{"compound": "an N vacancy near the interface of Al2O3 on Al0.25Ga0.75N(0001)", "system": "0.9 Å into the Al0.25Ga0.75N from interface 2, the N face, (000-1), of Al0.25Ga0.75N against Al2O3, at a site bonded to 1 Al + 3 Ga", "method": "DFT-r2SCAN", "remark": "one site in one model; a metastable level in HSE06; the same calculation in HSE06 missed its lab check", "thermodynamic charge-state transition energy (+2/+1) from the valence band top of Al0.25Ga0.75N [eV]": 0.43}
{"compound": "Al vacancy near the SiO2/polar-Al0.25Ga0.75N interfaces", "system": "3.1 Å into the Al0.25Ga0.75N from interface 1, the metal face, (0001), of Al0.25Ga0.75N against SiO2, at a site bonded to 4 N", "method": "DFT-r2SCAN", "remark": "one site in one model; a metastable level in HSE06; a broken-symmetry spin state; the same calculation in HSE06 missed its lab check", "thermodynamic charge-state transition energy (+1/0) from the valence band top of Al0.25Ga0.75N [eV]": 0.20}
{"compound": "N vacancy with added H near the interface of Si3N4 on the polar faces of Al0.25Ga0.75N", "system": "1.4 Å into the amorphous Si3N4 from interface 2, the N face, (000-1), of Al0.25Ga0.75N against Si3N4", "method": "HISS", "remark": "one site in one model; a metastable level in HSE06; the same calculation in HSE06 missed its lab check", "thermodynamic charge-state transition energy (+1/0) from the valence band top of Al0.25Ga0.75N [eV]": 0.96}